DFT results

Q: What does SOGGA give for InAu2SnBi [C2/m]?
A: The DOS near EF (about ±0.2 eV) is 0.408 states/eV per atom.

Q: What does GGA-PBEsol give for BiSnIn3 [C2/m]?
A: The ΔEf is 0.0 eV atom⁻¹.

Task: estimate the GGA-PBEsol result for the V_Ba^× defect (site 1 of 2) in PbTi2Ba3O9 [Amm2] (30-atom cell).
Answer: average outward displacement of the defect's nearest neighbors 0.098 Å and largest displacement magnitude among host-lattice atoms 0.223 Å

Task: estimate the AM05 result for the F_i^× defect in TiSrF5 [C2/c] (28-atom cell).
Answer: total spin magnetic moment of the cell 3 Bohr magnetons and largest single-site spin moment (m_max) 0.854 Bohr magnetons

Q: What does r²SCAN+SOC give for the (001) CuPt2 surface [Cmcm] (9.7 Å film)?
A: The work function is 5.4 eV.

Task: estimate the GGA-PBEsol result for NiIr7Ge4 [C2/m].
Answer: DOS near EF (about ±0.4 eV) 0.597 states/eV per atom

Task: estimate the PET-OMat-S (machine-learned potential) result for Zr2AuGe2 [P4/mbm].
Answer: incompressibility 125 GPa

Q: What does optB86b-vdW give for the (001) TaTi2Si6 surface [C222] (19.6 Å film)?
A: The DOS near EF (about ±0.2 eV) is 0.439 states/eV per atom.

Q: What does GGA-PBEsol give for Li2RbCsBr4 [Imm2]?
A: The Voigt–Reuss–Hill shear modulus is 7.15 GPa, the Young's modulus E in the Hill approximation is 18.73 GPa, the Γ-point frequency of the computational cell's topmost phonon branch is 369.2 cm^-1, the formation energy referenced to the Immm phases of RbLiBr2 and CsLiBr2 is 2.515 meV/atom and the polycrystalline longitudinal sound velocity is 2.686 km/s.

Task: estimate the TASK result for the (11-20) surface of ZnSn2Bi [R3m] (8.7 Å film).
Answer: work function 3.9 eV

Q: What does r²SCAN give for the Zn_W defect in α-WO3 [P4/ncc] (1 in 8) (remark: doubtful)?
A: The ΔE_sub is 11.4 eV.

Task: estimate the r²SCAN+rVV10 result for a neutral N vacancy (site 5 of 6) in Zr4TiNbN6 [P3m1] (48-atom cell, from the pure elements) (remark: doubtful: it includes the strain energy of another functional's geometry).
Answer: energy of formation 2.6 eV